compound  system  theory  remark  result
wurtzite AlN doped with 33.3% Gd on the cation sites  (0001) layer biaxially strained by -2%, one quasi-random Al₃₂Gd₁₆N₄₈ structure, one polar domain  r2SCAN  not checked against measurements  piezoelectric stress coefficient e33 1.25 C/m2; piezoelectric stress coefficient e31 -0.83 C/m2; piezoelectric stress coefficient e15 -0.64 C/m2; e31,eff of a substrate-clamped thin film -1.41 C/m2
polar Pca2₁ phase of Hf₀.₅Zr₀.₅O₂ with 6.25 cat.% Sc and compensating vacancies on 1.56% of O sites  film orientation (001), biaxial strain -2%, alloy model: one Hf₁₅Zr₁₅Sc₂O₆₃ SQS, domain state: single, tensor axes: 1 = long axis, 3 = P direction from the fluorite reference  r2SCAN  not checked against measurements; functionals disagree widely  piezoelectric stress coefficient e33 -0.52 C/m2
polar Pca2₁ phase of ZrO₂ with 9.38 cat.% Cd and compensating vacancies on 4.69% of O sites  fully relaxed, one Zr₂₉Cd₃O₆₁ special quasirandom structure (SQS), single-domain, x_1 along the long axis and x_3 along P, with P referenced to fluorite  r2SCAN  not checked against measurements; the polar phase is strongly distorted  piezoelectric stress coefficient e33 0.70 C/m2; piezoelectric stress coefficient e31 0.80 C/m2; piezoelectric stress coefficient e32 -0.85 C/m2; piezoelectric stress coefficient e15 0.32 C/m2; piezoelectric stress coefficient e24 0.74 C/m2
wurtzite ZnO doped with 25% Cd on the cation sites  (0001) layer biaxially strained by +1%, one quasi-random Zn₃₆Cd₁₂O₄₈ structure, one polar domain  r2SCAN  not checked against measurements  piezoelectric stress coefficient e33 1.54 C/m2; piezoelectric stress coefficient e31 -0.57 C/m2; piezoelectric stress coefficient e15 -0.47 C/m2; e31,eff of a substrate-clamped thin film -1.55 C/m2
wurtzite AlN with Nd on 33.3% of the cation sites  stress-free, one quasi-random Al32Nd16N48 cell, single domain  r2SCAN+rVV10  not checked against measurements  piezoelectric stress coefficient e33 1.46 C/m2; piezoelectric stress coefficient e31 -0.80 C/m2; piezoelectric stress coefficient e15 -0.63 C/m2; e31,eff of a substrate-clamped thin film -1.46 C/m2
polar Pca2₁ phase of ZrO₂ with 6.25 cat.% Bi and compensating vacancies on 1.56% of O sites  fully relaxed, one Zr₃₀Bi₂O₆₃ special quasirandom structure (SQS), single-domain, x_1 along the long axis and x_3 along P, with P referenced to fluorite  r2SCAN  not checked against measurements  piezoelectric stress coefficient e33 -1.36 C/m2; piezoelectric stress coefficient e31 -2.05 C/m2; piezoelectric stress coefficient e32 -1.90 C/m2; piezoelectric stress coefficient e15 -0.37 C/m2; piezoelectric stress coefficient e24 0.67 C/m2
wurtzite-structure AlN containing 4.17 at.% lithium and 8.33 at.% silicon relative to total cations  no applied stress, one SQS realization with cell contents Al₄₂Si₄Li₂N₄₈, uniformly poled (one domain)  HSE06  not checked against measurements  piezoelectric stress coefficient e33 1.51 C/m2; piezoelectric stress coefficient e31 -0.58 C/m2; piezoelectric stress coefficient e15 -0.31 C/m2; e31,eff of a substrate-clamped thin film -1.01 C/m2
wurtzite GaN with B on 8.33% of the cation sites  (0001) film at +3% biaxial strain, one quasi-random Ga44B4N48 cell, single domain  PBEsol  not checked against measurements  piezoelectric stress coefficient e33 1.07 C/m2; piezoelectric stress coefficient e31 -0.11 C/m2; piezoelectric stress coefficient e15 -0.06 C/m2; e31,eff of a substrate-clamped thin film -0.38 C/m2
wurtzite Al₀.₇₅Sc₀.₂₅N doped with 16.7% Ga on the cation sites  (0001) layer biaxially strained by -3%, one quasi-random Al₂₈Sc₁₂Ga₈N₄₈ structure, one polar domain  r2SCAN  not checked against measurements  piezoelectric stress coefficient e33 1.14 C/m2; piezoelectric stress coefficient e31 -0.75 C/m2; piezoelectric stress coefficient e15 -0.49 C/m2; e31,eff of a substrate-clamped thin film -1.20 C/m2
Sc-doped wurtzite GaN with Sc on 41.7% of cation sites, filling adjacent (0001) planes one after another  Ga₂₈Sc₂₀N₄₈ periodic cell, no epitaxial constraint, relaxed lattice, free of domain walls  r2SCAN+rVV10  not checked against measurements  piezoelectric stress coefficient e33 1.10 C/m2; piezoelectric stress coefficient e31 -0.38 C/m2; piezoelectric stress coefficient e15 -0.33 C/m2; e31,eff of a substrate-clamped thin film -0.88 C/m2
charge-compensated La/Al co-doped polar orthorhombic ZrO₂ (Pca2_1) with La on 6.25% and Al on 6.25% of cation sites and vacancies on 3.12% of O sites  fully relaxed, one Zr₂₈La₂Al₂O₆₂ special quasirandom structure (SQS), single-domain, x_1 along the long axis and x_3 along P, with P referenced to fluorite  r2SCAN  not checked against measurements; the polar phase is strongly distorted  piezoelectric stress coefficient e33 -1.39 C/m2; piezoelectric stress coefficient e31 0.22 C/m2; piezoelectric stress coefficient e32 -2.64 C/m2; piezoelectric stress coefficient e15 0.02 C/m2; piezoelectric stress coefficient e24 1.12 C/m2
wurtzite Al₀.₆₇Sc₀.₃₃N doped with 16.7% Y on the cation sites  (0001) layer biaxially strained by +1%, one quasi-random Al₂₄Sc₁₆Y₈N₄₈ structure, one polar domain  PBEsol  not checked against measurements  piezoelectric stress coefficient e33 3.57 C/m2; piezoelectric stress coefficient e31 -0.85 C/m2; piezoelectric stress coefficient e15 -0.17 C/m2; e31,eff of a substrate-clamped thin film -4.16 C/m2
wurtzite AlN doped with 8.33% Gd on the cation sites  (0001) layer biaxially strained by -3%, one quasi-random Al₄₄Gd₄N₄₈ structure, one polar domain  r2SCAN+rVV10  not checked against measurements  piezoelectric stress coefficient e33 1.04 C/m2; piezoelectric stress coefficient e31 -0.75 C/m2; piezoelectric stress coefficient e15 -0.59 C/m2; e31,eff of a substrate-clamped thin film -1.07 C/m2
wurtzite-structure AlN containing 8.33 at.% magnesium and 8.33 at.% hafnium relative to total cations  (0001) layer biaxially strained by -2%, one quasi-random Al₄₀Mg₄Hf₄N₄₈ structure, one polar domain  LDA  not checked against measurements  piezoelectric stress coefficient e33 1.62 C/m2; piezoelectric stress coefficient e31 -0.81 C/m2; piezoelectric stress coefficient e15 -0.50 C/m2; e31,eff of a substrate-clamped thin film -1.39 C/m2
wurtzite GaN with Sc on 16.7% of the cation sites, with the dopants filling adjacent basal planes in turn  stress-free, Ga40Sc8N48 cell, single domain  r2SCAN+rVV10  not checked against measurements  piezoelectric stress coefficient e33 0.86 C/m2; piezoelectric stress coefficient e31 -0.39 C/m2; piezoelectric stress coefficient e15 -0.35 C/m2; e31,eff of a substrate-clamped thin film -0.67 C/m2
wurtzite Al₀.₇₅Sc₀.₂₅N doped with 12.5% Y on the cation sites  no applied stress, one SQS realization with cell contents Al₃₀Sc₁₂Y₆N₄₈, uniformly poled (one domain)  HSE06  not checked against measurements  piezoelectric stress coefficient e33 2.59 C/m2; piezoelectric stress coefficient e31 -0.75 C/m2; piezoelectric stress coefficient e15 -0.27 C/m2; e31,eff of a substrate-clamped thin film -2.40 C/m2